Computed values

We ran DFT-r2SCAN on ZrRuZn2 (Pmmn, No. 59) and found that its dip position in the reflection spectrum is 480 nm and its R at the reflectance dip is 52 %.